Computed values

## Br1 Ca2 F2 I1 [P4mm, #99]
DD-r2SCANH with spin-orbit coupling results
excess of the least direct gap over the band gap by DD-r2SCANH: 0.00 eV

## NaTlAl2Te4 [I422]
r2SCAN+rVV10 results
static dielectric constant: 20

## As2 Ca1 Th1 [R-3m, #166]
HSE06 results
volume: 27 Å³ per atom

## Rb2ZnGeO4 [Cmc21], wavelength: 1064
crystal optics for second-harmonic generation (r2SCAN's bands, shifted to HSE06's gap) results
walk-off of the best phase-matched direction at 1064 nm: 1.5 degrees
birefringence at 1064 nm: 0.044
shortest phase-matched harmonic: 365 nm